Computed values

DFT (PBEsol) gives NbCu3 (#221) a bulk modulus B0 of 166 GPa. r²SCAN+D3(BJ) gives ZrVS4 (#8) (remark: without LO-TO splitting) a highest-frequency Γ mode without LO–TO splitting of 390 cm⁻¹. GFN1-xTB (tight binding) predicts that Pb5SSe3Te (#107) (uniaxially strained by -0.75% along [001]) has a lowest q = 0 optical phonon frequency ν_opt (minus sign if imaginary) of -74.38 cm⁻¹. r2SCAN meta-GGA predicts that Au2In2S3Se (C2) (remark: without LO-TO splitting) has a highest-frequency Γ mode without LO–TO splitting of 341 cm⁻¹.